Computed values

PBEsol on HSE06 geometries gives Ca_Al–Li_Al in w-aluminium nitride (charge 0, spin 1/2, about C1 symmetry) a net spin on all the Al atoms of 0.06 electrons, a net spin on all the Ca atoms of 0.01 electrons, a net spin on all the Li atoms of 0.05 electrons and a net spin on all the N atoms of 0.87 electrons.
r²SCAN on HSE06 geometries predicts that Y on Al's site next to Zr on Al's site in alpha-Al2O3 (R-3c) (charge 0, spin 1/2, about C3 symmetry) has a net spin on all the Al atoms of 0.02 electrons, a net spin on all the O atoms of 0.28 electrons, a net spin on all the Y atoms of 0.12 electrons and a net spin on all the Zr atoms of 0.58 electrons.